DFT results

With r2SCAN with HSE06 band edges, we obtain for interstitial O in GaVO4 in C2/m a transition level above valence band (+2/+1) of 0.98 eV, a transition level below conduction band (+2/+1) of 2.73 eV, a transition level above valence band (+1/0) of 1.60 eV, a transition level below conduction band (+1/0) of 2.11 eV, a transition level above valence band (0/-2) of 1.95 eV and a transition level below conduction band (0/-2) of 1.76 eV. With r2SCAN with HSE06 band edges, we obtain for a nitrogen dopant on a carbon site in orthorhombic Al₄CO₄ in Cmc2₁ (at the chemical potential limit most favorable to the defect) (remark: further charges may be stable) a formation energy with Fermi level at valence band top (charge +1) of -2.46 eV and a formation energy with Fermi level at valence band top (charge -1) of 7.67 eV. Calculations on the germanium self-interstitial in olivine-type Mg₂GeSe₄ (at the chemical potential limit most favorable to the defect) with r2SCAN with HSE06 band edges (remark: further charges may be stable) yield a formation energy with Fermi level at valence band top (charge -2) of 7.43 eV, a formation energy with Fermi level at valence band top (charge -3) of 9.50 eV and a formation energy with Fermi level at valence band top (charge -4) of 12.22 eV. Calculations on a hydrogen interstitial defect next to the oxygen self-interstitial in alpha-Al₂O₃ in R3̄c with PBE0 (remark: the host may rearrange around H_i–O_i(-3)) yield a binding energy (positive if they attract) (H_i(-1) + O_i(-2) → H_i–O_i(-3)) of -0.25 eV. With r²SCAN, we obtain for a dilute P impurity in monoclinic CaPdSi in P2₁/c (remark: it replaces Si) a heat of solution at saturation of 1.06 eV and a change of volume of 0.6 Å³ per solute atom. With r2SCAN+rVV10 with HSE06 band edges, we obtain for mercury on the cadmium site in trigonal HgCdTe₂ in P3m1 (at the chemical potential limit most favorable to the defect) a formation energy with Fermi level in mid gap of 0.00 eV. With HSE06, we obtain for NaBC6H3F5 in P21 a calculated layer band gap of 5.19 eV. With r2SCAN with HSE06 band edges, we obtain for a tantalum-site vacancy in baddeleyite-type TaON (at the chemical potential limit most favorable to the defect) a formation energy with Fermi level at valence band top (charge +3) of 4.21 eV, a formation energy with Fermi level at valence band top (charge +2) of 6.37 eV, a formation energy with Fermi level at valence band top (charge +1) of 7.00 eV, a formation energy with Fermi level at valence band top (charge 0) of 9.24 eV, a formation energy with Fermi level at valence band top (charge -1) of 11.18 eV and a formation energy with Fermi level at valence band top (charge -2) of 13.03 eV. Calculations on an arsenic dopant on a phosphorus site in monoclinic Ba₃Si₄P₆ in P2₁/m (Wyckoff site 2e at 0.1, 0.25, 0.41, growth conditions giving the lowest defect formation energy) with r2SCAN with HSE06 band edges yield a formation energy with Fermi level in mid gap of 0.00 eV. With HSE06, we obtain for a thulium dopant on a silver site in beta-AgVO₃ in Cm (position 2a, x/a = 0.3, y/b = 0, z/c = 0.91) (remark: further charges may be stable; 4f levels left out) a transition level above valence band (+2/0) of 1.83 eV and a transition level below conduction band (+2/0) of 1.02 eV. Calculations on a nickel dopant on a tin site in monoclinic Cd₂Sn₂SbP₃ in C2 with r2SCAN+rVV10 with HSE06 band edges yield a transition level above valence band (0/-1) of 0.34 eV and a transition level below conduction band (0/-1) of 0.46 eV. With r²SCAN, we obtain for a neutral oxygen-site vacancy in weberite-type La₃TaO₇ (Wyckoff site 16h, x = 0.12, y = 0.32, z = 0.53, oxygen-rich growth) a formation energy of 6.68 eV.